Computed values

crystal; case; theory; remark; oxygen 1s core-level binding energy minus its mean value in the film without defects [eV]
low-density amorphous InGaZnO4 (4.75 g/cm³); "O atom (neighbours Zn at 1.92 Å (which has 3 O), Zn at 2.02 Å (4 O), Zn at 2.11 Å (4 O), In at 2.12 Å (5 O); 3.0 Å from the defect) at an O vacancy holding one H (charge +1; as H on metal; the missing O was bonded to 1 Ga and 2 Zn; nearest metals Ga at 1.8 Å, Zn at 2.1 Å, Zn at 2.8 Å, In at 3.1 Å and Ga at 3.7 Å)"; r2SCAN ΔSCF; "not checked against measurements; a learned potential made the glass; without the cell's charged background, about 0.2 eV higher per unit of positive charge"; 0.29